Simulation summary

formula; symmetry; system; method; κL along c at room temperature (HSE06, phonon BTE) [W/(m·K)]
trigonal InGa₅N₆; No. 157; temperature: 300; HSE06 hybrid DFT; 98.01